Computed values

IrCoNiSi6 (P3m1) was studied in DFT (PBEsol), where its volume equals 13.6 Å³/atom. Ru24ScGd4 (I-43m, No. 217) was studied in PBE+U, where its volume equals 15.8 Å³/atom.